First-principles data

DFT-PBEsol predicts that GaAlBaO₄ (space group P6₃, #173) (remark: doubtful: the cell and its end members may not have kept one structure) has an energy of mixing ΔE_mix (reference states: BaAl₂O₄ and BaGa₂O₄, both in space group P6322) of 2.552 meV/atom.